First-principles data

| Crystal | Space group | Method | Result |
|---|---|---|---|
| NiCu2Au | I-4m2 | r2SCAN meta-GGA | unscreened intraband plasma energy 6.05 eV; minimum principal-axis bare plasma energy ħω_p,min 5.93 eV; plasmonic figure of merit −ε′/ε″ at 633 nm 0.37; percentage of solar radiation absorbed by an opaque slab 34 %; visible transmittance T_vis at a film thickness of 10 nm 24 %; energy width ΔE of the hyperbolic window 0.00 eV |
| HoPt3 | Pm-3m | r2SCAN meta-GGA | unscreened intraband plasma energy 5.09 eV; lowest plasmon energy 10.28 eV; percentage of solar radiation absorbed by an opaque slab 45 %; visible transmittance T_vis at a film thickness of 10 nm 14 %; mean imaginary part of the interband dielectric function from 800 to 2500 nm 16 |